Calculated properties

1. YRu (space group Pm-3m): OFR2 V/N 19.1 Å³/atom
2. Sc6PdAuIn4 (space group I4/mmm): r²SCAN V/N 21.2 Å³/atom
3. AuKRbSb (space group #11): LDA V/N 32.1 Å³/atom
4. Al₂In₃N₃As₂ (space group #160): HSE06 V/N 17.9 Å³/atom
5. Al₂Ga₅As₄Sb₃ (space group #160), -0.5% biaxial strain in the (10-10) plane: PBEsol V/N 25.1 Å³/atom
6. ordered SrIrSn₀.₅Si₀.₅ (space group #99): HSE06 (remark: doubtful: it relaxed to a cell whose proportions differ from the given one's by over 8%) V/N 25.4 Å³/atom
7. SnAlCuTe₄ (space group #82): PBEsol V/N 30.3 Å³/atom
8. Ag3AuTeSe (space group R3): PET-OMat-S (machine-learned potential) V/N 24.8 Å³/atom
9. TaIrGe (space group F-43m), +0.8% biaxial strain in the (110) plane: r²SCAN V/N 18.0 Å³/atom
10. PNO₂F₆ (space group #12): r2SCAN+D3(BJ) V/N 11.7 Å³/atom
11. MnLa₂O₄ (space group #139): PBEsol V/N 14.0 Å³/atom
12. MgGeSe₂ (space group #186): r2SCAN+rVV10 V/N 25.7 Å³/atom
13. InNaRbKF₆ (space group #216): N12-SX V/N 16.2 Å³/atom
14. Si3GeSn2 (space group P3m1): WC V/N 25.0 Å³/atom
15. IrPbKH₆ (space group #156): PET-OMat-S (machine-learned potential) (remark: doubtful: it relaxed to a cell whose proportions differ from the given one's by over 8%) V/N 15.1 Å³/atom
16. ordered Mg₀.₂₅Cd₀.₇₅O (space group #215): PET-OMAD-S (machine-learned potential) V/N 15.0 Å³/atom
17. MgNa₂I₄ (space group #139): PBEsol V/N 37.4 Å³/atom
18. PtLi₂H₄ (space group #139): r²SCAN V/N 9.3 Å³/atom
19. ordered Mg₀.₂Cd₀.₄Zn₀.₄Se (space group #160): r²SCAN V/N 25.8 Å³/atom
20. La3ScS4 (space group Pm-3m): r2SCAN-L V/N 23.8 Å³/atom
21. SrBa₂NAs (space group #123): optPBE-vdW V/N 30.4 Å³/atom
22. CdNa₂Cl₄ (space group #65): BEEF-vdW V/N 25.9 Å³/atom
23. ordered Ga₀.₂Al₀.₈As₀.₈Sb₀.₂ (space group #44): r²SCAN V/N 24.1 Å³/atom
24. PtIrO₄ (space group #65): PBEsol V/N 10.7 Å³/atom
25. Mg₄CsPAs₂ (space group #123): HSE06 V/N 26.4 Å³/atom
26. Ni₂CoFe (space group #123), -2% biaxial strain in the (001) plane: HSE06 V/N 11.1 Å³/atom
27. Ni₃FeMn₄ (space group #42): MACE-MPA-0 (machine-learned potential) V/N 11.1 Å³/atom
28. AlGaInAs₃ (space group #20): mBEEF V/N 24.7 Å³/atom
29. SrCdS2O8 (space group R-3): PBEsol+D3(BJ) V/N 12.1 Å³/atom
30. ZnNiV₂Ti₂ (space group #119): BEEF-vdW V/N 14.4 Å³/atom
31. ordered HgS₀.₈Se₀.₂ (space group #139): LDA V/N 20.3 Å³/atom
32. AsAt3 (space group R-3), at 3 GPa: LDA V/N 33.9 Å³/atom